Crystal; Space group; Theory; Result
hexagonal Sc8Te; P-62m, No. 189; r2SCAN meta-GGA; "λ 0.38; percentage of the electron-phonon coupling constant λ from the three lowest branches 25 %; Tc 0.18 K; superconducting Tc from anisotropic theory 0.29 K; critical temperature Tc estimated with McMillan's equation 0.20 K; Tc^AD 0.21 K"
VW4Si10; I4/mmm; r2SCAN meta-GGA; "λ 0.17; percentage of the electron-phonon coupling constant λ from the three lowest branches 10 %; Tc 0.00 K; superconducting Tc from anisotropic theory 0.00 K; electronic specific heat coefficient γ including electron-phonon enhancement 6.8 mJ/(K² mol of formula units); total density of states at EF (spin up + spin down) 0.16 per eV per atom"
tetragonal Pt2CuAl; P4/mmm, No. 123; r2SCAN meta-GGA; "λ 0.17; percentage of the electron-phonon coupling constant λ from the three lowest branches 61 %; Tc 0.00 K; superconducting Tc from anisotropic theory 0.00 K; electronic specific heat coefficient γ including electron-phonon enhancement 2.0 mJ/(K² mol of formula units); total density of states at EF (spin up + spin down) 0.18 per eV per atom"
In3Se4; R-3m; r2SCAN meta-GGA; "λ 0.72; percentage of the electron-phonon coupling constant λ from the three lowest branches 54 %; Tc 1.9 K; superconducting Tc from anisotropic theory 2.0 K; critical temperature Tc estimated with McMillan's equation 2.2 K; Tc^AD 2.2 K"
cubic Ti3NiAl2N; Fd-3m, No. 227; r2SCAN meta-GGA; "λ 0.18; percentage of the electron-phonon coupling constant λ from the three lowest branches 3 %; Tc 0.00 K; superconducting Tc from anisotropic theory 0.00 K; electronic specific heat coefficient γ including electron-phonon enhancement 5.3 mJ/(K² mol of formula units); total density of states at EF (spin up + spin down) 0.27 per eV per atom"
hexagonal LaPtIn; P-62m, No. 189; r2SCAN meta-GGA; "λ 0.59; percentage of the electron-phonon coupling constant λ from the three lowest branches 18 %; Tc 1.5 K; superconducting Tc from anisotropic theory 1.6 K; critical temperature Tc estimated with McMillan's equation 1.7 K; Tc^AD 1.7 K"
C40 TiSi2; P6222; r2SCAN meta-GGA; "λ 0.34; percentage of the electron-phonon coupling constant λ from the three lowest branches 14 %; Tc 0.12 K; superconducting Tc from anisotropic theory 0.13 K; critical temperature Tc estimated with McMillan's equation 0.14 K; Tc^AD 0.14 K"
L12 ScIr3; Pm-3m; PBEsol + SOC; "λ 0.71; percentage of the electron-phonon coupling constant λ from the three lowest branches 34 %; Tc 4.7 K; superconducting Tc from anisotropic theory 4.9 K; critical temperature Tc estimated with McMillan's equation 4.9 K; Tc^AD 5.1 K"
SrRu2Ge2; I4/mmm; r2SCAN meta-GGA; "λ 0.21; percentage of the electron-phonon coupling constant λ from the three lowest branches 43 %; Tc 0.00 K; superconducting Tc from anisotropic theory 0.00 K; electronic specific heat coefficient γ including electron-phonon enhancement 5.2 mJ/(K² mol of formula units); total density of states at EF (spin up + spin down) 0.37 per eV per atom"
orthorhombic Sc2SbSe; Pmmn, No. 59; PBEsol + SOC; "λ 0.23; percentage of the electron-phonon coupling constant λ from the three lowest branches 14 %; Tc 0.00 K; superconducting Tc from anisotropic theory 0.00 K; electronic specific heat coefficient γ including electron-phonon enhancement 5.7 mJ/(K² mol of formula units); total density of states at EF (spin up + spin down) 0.49 per eV per atom"
hexagonal Sr3MnN3; P63/m, No. 176; DFT (PBEsol); "EPC constant λ for minority-spin electrons 0.21; minority-spin transport electron-phonon coupling constant 0.21"
tetragonal CaCo2As2; I4/mmm, No. 139; DFT (PBEsol); "EPC constant λ for minority-spin electrons 0.24; minority-spin transport electron-phonon coupling constant 0.25"